Simulation summary

Task: estimate the PET-OMat-S (machine-learned potential) result for YAu₄In (F4̄3m, #216).
Answer: lowest optical phonon at the zone centre (negative if imaginary) -37.69 cm⁻¹